DFT results

crystal; space group; case; functional; remark; log10 of the vacancies per host atom needed to trap half of the I (100 °C); log10 of the vacancies per host atom needed to trap half of the I (400 °C); log10 of the vacancies per host atom needed to trap half of the I (800 °C)
wolfram (W); Pm-3n; one iodine atom captured by a single vacancy, most stable of the nonequivalent W vacancy sites; r2SCAN; "not checked against measurements; the small cell strains the interstitial, raising its energy"; -144.3; -79.8; -49.9
titanium disilicide (TiSi2); Fddd; I bound to the Si vacancy; r2SCAN; "not checked against measurements; the small cell strains the interstitial, raising its energy"; -63.0; -35.0; -22.0
Mo; Im-3m; I trapped at a vacancy; r2SCAN; "not checked against measurements; the small cell strains the interstitial, raising its energy"; -141.6; -78.2; -48.9